Computed values

RePd7Pt in Imm2 by PET-OMat-S (machine-learned potential) (remark: without LO-TO splitting) => highest Γ-point phonon frequency 209 cm-1
Co8Fe4AlSi3 in Pm-3m by r2SCAN meta-GGA => crystallographic density D_x 7.566 g/cm3, average nearest-neighbour interatomic distance 2.416 Å, length of lattice vector a 5.614 Å, ⟨d⟩ from the Al site to its 8 NNs 2.460 Å